Calculated properties

Sr4Au3Zn in No. 25 | DFT-r2SCAN | CIELAB lightness: 79 | CIELAB a* (+ red, − green): 4 | CIE b*: 17 | C* value in CIELAB color space: 18
Sn2GeF6 in No. 2 | DFT-r2SCAN | calculated energy gap: 3.74 eV
Fe7Co in No. 71 | DFT-r2SCAN | bulk modulus: 181 GPa
SrMnFeC2 in No. 119 | DFT-r2SCAN | orbital-resolved DOS at EF for Sr 4d (eV⁻¹ per Sr atom): 0.12 | orbital-resolved DOS at EF for Mn 3d (eV⁻¹ per Mn atom): 0.27 | orbital-resolved DOS at EF for Fe 3d (eV⁻¹ per Fe atom): 0.46 | orbital-resolved DOS at EF for C 2p (eV⁻¹ per C atom): 0.082
CaAcAl3O7 in P21 | DFT-r2SCAN | me* (23° from [101]): 0.42 m0 | electron m* (∥ b): 0.44 m0 | me* along [10−1]: 0.47 m0
ScPd2In3 in No. 26 | DFT-r2SCAN | real relative permittivity (n² − k²) at 633 nm: -8.7 | imaginary part of the relative permittivity at 633 nm: 26
PdPtAuB in No. 160 | DFT-r2SCAN | volume-normalised absorption cross-section of a small spherical particle in water over 400–700 nm: 19 μm²/μm³ | volume-normalised absorption cross-section of a small spherical particle in water over 700–1350 nm: 4.2 μm²/μm³
Zr4BiSbP2 in No. 187 | DFT-r2SCAN | zirconium 4d occupation number per atom: 3.2 | mean energy of the filled zirconium 4d states measured from the Fermi level: -2.62 eV | bismuth 6s occupation number per atom: 1.6 | mean energy of the filled bismuth 6s states measured from the Fermi level: -11.12 eV | bismuth 6p occupation number per atom: 3.6 | mean energy of the filled bismuth 6p states measured from the Fermi level: -2.71 eV
BaAu2F12 in No. 215 | DFT-r2SCAN | me* (DOS): 5.7 m0 | 300 K effective density of conduction-band states NC: 3.4e+20 cm^-3 | energy separation between the two lowest conduction bands: 0.00 eV | m*_DOS,h: 37 m0 | valence band effective density of states Nv at 300 K: 5.5e+21 cm^-3 | E(VB) − E(VB−1): 0.00 eV
Sr2Rh5InB2 in No. 127 | DFT-r2SCAN | mean Bader atomic volume of strontium: 15.0 Å3 | mean Bader atomic volume of rhodium: 18.2 Å3 | mean Bader atomic volume of indium: 18.5 Å3 | mean Bader atomic volume of boron: 7.9 Å3
Cs4VCl6 in No. 128 | r²SCAN+U+rVV10 | E above hull: 64 meV/atom | mass per unit volume: 3.41 g/cm3
(NH4)2Se2 in Amm2 | r²SCAN+rVV10 | conduction-band effective mass: 0.29 m0
Tl2Ni3PdSe6 in No. 164 | DFT-r2SCAN | centroid of the occupied Pd 4d PDOS (E_VBM = 0): -3.78 eV | selenium 4p occupation number per atom: 4.4 | centroid of the occupied Se 4p PDOS (E_VBM = 0): -3.38 eV
MnNp2N3 in Immm, 237Np Mössbauer spectrum | DFT-r2SCAN | isomeric shift of Np referred to NpAl2: 0.00 mm/s
Nb2Cu in No. 129 | DFT-r2SCAN | imaginary part of the dielectric constant due to interband transitions at 3 eV: 20 | imaginary part of the dielectric constant due to interband transitions at 5 eV: 14
Li2VPN4 in I-4 | DFT-r2SCAN | me* (DOS): 1.3 m0 | 300 K effective density of conduction-band states NC: 3.6e+19 cm^-3 | energy separation between the two lowest conduction bands: 0.86 eV | hole eff. mass: 2.2 m0 | m*_DOS,h: 5.5 m0 | valence band effective density of states Nv at 300 K: 3.2e+20 cm^-3
ScTa2Fe3 in No. 123 | DFT-r2SCAN (remark: metallic, and in good metals electrons carry most of the heat) | bulk modulus divided by modulus of rigidity: 2.00 | longitudinal sound velocity vL: 4.96 km/s | shear wave velocity: 2.71 km/s | average acoustic velocity: 3.03 km/s | TD: 368 K | minimal lattice thermal conductivity (k_min): 0.96 W m⁻¹ K⁻¹
BaFe2P2 in No. 139 | DFT-r2SCAN | shear modulus: 46.1 GPa | tensile modulus: 111 GPa | Poisson ratio (ν): 0.21 | mass per unit volume: 5.35 g/cm3 | modulus of hydrostatic compression: 62.8 GPa | universal anisotropy index (5G_V/GR + KV/KR − 6): 0.24
TiTa3N4 in No. 221 | DFT-r2SCAN | bulk modulus: 342 GPa
La3N2Br in No. 194 | DFT-r2SCAN | shortest La–N distance: 2.48 Å | shortest La–Br distance: 3.29 Å
SrCa2BN3 in No. 123 | DFT-r2SCAN | conduction-band effective mass: 0.41 m0
Ta3SnB2 in No. 194 | DFT-r2SCAN | R(450 nm): 47 % | R(550 nm): 50 % | R(633 nm): 51 % | R(650 nm): 51 %
potassium hexafluorozirconate in No. 15 | DFT-HSE06 | calculated energy gap: 8.00 eV
GdLu(PO4)2 in No. 119 | DFT-r2SCAN | E_form: -3.25 eV per atom